[DFT-HSE06] sapphire (Al2O3), defect pair of substitutional calcium on the aluminum site and substitutional nitrogen on the oxygen site (Ca_Al–N_O), charge -1, spin 1/2, about C1 symmetry, nucleus: Al with 5 O at 1.87 to 1.99 Å and 1 N at 1.90 Å, 1.9 Å from the atom with the most spin (remark: the isotropic part lacks core polarization): ²⁷Al isotropic hyperfine coupling constant = -29.5 MHz, axial part b of the aluminum-27 hyperfine interaction (A∥ = A_iso + 2b) = 1.16 MHz
[PBEsol on HSE06 geometries] w-AlN, substitutional nickel on the aluminum site (Ni_Al), charge 0, spin 3/2, about C3v symmetry, nucleus: Al with 4 N at 1.89 to 1.90 Å, 3.07 Å from the atom with the most spin, mean of 3 alike (remark: the isotropic part lacks core polarization): ²⁷Al isotropic hyperfine coupling constant = 1.23 MHz, axial part b of the aluminum-27 hyperfine interaction (A∥ = A_iso + 2b) = 0.68 MHz